When the reaction O-H* + O-Fe(C5H5)* → (O)2Fe* + CpH (later ligand exchange; following O-H* + FeCp2 → O-Fe(C5H5)* + CpH; the grafted Fe is bonded to one O and one OH of the surface) on OH-covered a-SiO₂ with 4.1 OH nm⁻² (surface supercell of 1.45 nm²) is calculated with r2SCAN+rVV10 (remark: a structure isn't fully relaxed; one patch of a glass that a learned potential made), the Bader charge of the reacting O atom at the transition state is -1.42 e, the Bader charge of the reacting H atom at the transition state is 0.26 e and the Bader charge of the reacting Fe atom at the transition state is 1.16 e.